First-principles data

| formula | system | method | remark | electron affinity (EA) [eV] |
|---|---|---|---|---|
| PbBi2Te4 | sheet | LDA | - | 4.51 |
| Bi2SeTe2 | sheet | r²SCAN | doubtful | 4.79 |
| ordered ZrSSe0.5Te0.5 | atomically thin sheet, +3% in-plane biaxial strain | PBE | doubtful | 4.91 |
| GeBi2Te4 | atomically thin sheet, +1% in-plane biaxial strain | r²SCAN | doubtful | 4.36 |
| BiSb5Se9 | sheet, +1.6% uniaxial strain in its plane, at right angles to a shortest lattice vector | LAK | - | 4.61 |
| ordered GaSbS1.5Te1.5 | atomically thin sheet | PBE | doubtful | 4.38 |
| ordered In0.75Ga0.25S | atomically thin sheet, +0.5% in-plane biaxial strain | PBEsol | doubtful | 4.57 |
| SnPbSeTe | atomically thin sheet | LDA | doubtful | 3.66 |
| WMoS4 | sheet | HSE06@PBE | - | 3.56 |
| SbP (antimony phosphide) | atomically thin sheet, +4.5% in-plane biaxial strain | revPBE+SOC | doubtful | 4.15 |
| Bi2Sb2Te3Se3 | sheet, +0.8% biaxial strain in its plane | PBEsol | - | 5.04 |
| ordered AsSbSe1.5Te1.5 | atomically thin sheet | LDA | doubtful | 4.94 |
| ZrSSe | atomically thin sheet, +2% in-plane biaxial strain | HSE06 | doubtful | 4.76 |
| SnI2 (tin(II) iodide) | atomically thin sheet, at the lattice parameters of GeI2 | PBE0@PBE | - | 2.74 |
| InSe (indium monoselenide) | atomically thin sheet, uniaxial strain of +1.2% in the sheet plane, transverse to the shortest primitive vector | PBEsol | - | 4.58 |
| Sb2AsPS8 | sheet | PBEsol | - | 4.85 |